First-principles data

- monoclinic Hf$_{2}$TiVO$_{8}$ (#8), -2.25% strain along the [001] axis, no transverse cell relaxation: DFT-r2SCAN (remark: doubtful) hole effective mass m$_{h}$* harmonically averaged over directions 6.353 m_0, E$_{strained}$ − E$_{unstrained}$ 6.526 meV per atom
- rhombohedral YAlO$_{3}$ (#155): DFT-PBE effective mass of electrons 0.48 m_0
- behierite (BTaO$_{4}$): SevenNet-l3i5 (machine-learned potential) formation energy from the elements -2.68 eV atom⁻¹
- Ga4PAs3 (I-42m): DFT-PBE cell volume per atom 23.0 Å^3/atom
- tetragonal SnSiGe$_{2}$ (#115): SevenNet-l3i5 (machine-learned potential) cell volume per atom 25.2 Å^3/atom
- hexagonal MgCu$_{2}$ZrO$_{4}$ (#187): rigid-ion Morse (force field) single-crystal elastic constant C44 57.80 GPa
- orthorhombic Cs$_{2}$HgS$_{2}$ (#55), under biaxial strain of +2.4% in the (010) plane, other dimensions fixed: DFT-PBEsol average nearest-neighbor distance 2.830 angstrom, shortest Cs–X distance (X in the first shell) 3.600 angstrom, maximum first-shell Cs–neighbour separation r$_{max}$ 4.632 angstrom
- tetragonal AlPO$_{4}$ (#82): DFT-PBEsol lowest zone-center optical phonon frequency (negative if imaginary) 116.6 cm^-1
- orthorhombic GaInPSb (#25), -2% isotropic strain within the (001) plane: PET-OMAD-S (machine-learned potential) lowest zone-center optical phonon frequency (negative if imaginary) 52.89 cm^-1
- monoclinic HfO$_{2}$ (#14), uniaxial strain ∥ [001]: -3%: DFT-PBEsol E$_{strained}$ − E$_{unstrained}$ 6.365 meV per atom, σ$_{uniaxial}$ (tensile > 0) -5.644 GPa
- orthorhombic AlBN$_{2}$ (#25), at 2 gigapascals: DFT (LDA) calculated band gap 2.73 eV
- tetragonal SrFeO$_{2}$ (#123), +1.6% isotropic strain within the (001) plane: PET-OMat-S (machine-learned potential) E$_{strained}$ − E$_{unstrained}$ 6.742 meV per atom, average of the two in-plane principal stresses (tension taken as positive) 4.659 GPa
- orthorhombic CuGaAsCl (#24), at 8 gigapascals: DFT-PBE a-axis lattice constant 5.539 angstrom, cell length b 5.791 angstrom, unit-cell edge length c 9.884 angstrom, mass per unit volume 5.104 g/cm^3, average nearest-neighbor distance 2.329 angstrom, shortest As–X distance (X in the first shell) 2.307 angstrom
- cubic WC, -1.5% isotropic strain within the (110) plane: rev-vdW-DF2 lowest zone-center optical phonon frequency (negative if imaginary) 402.8 cm^-1
- cubic Ta$_{3}$AlC (#221): DFT-PBEsol lowest zone-center optical phonon frequency (negative if imaginary) 132.7 cm^-1
- cubic perovskite BaFeO$_{3}$, -1% isotropic strain within the (001) plane: MACE-MPA-0 (machine-learned potential) E$_{strained}$ − E$_{unstrained}$ 1.641 meV per atom, average of the two in-plane principal stresses (tension taken as positive) -2.046 GPa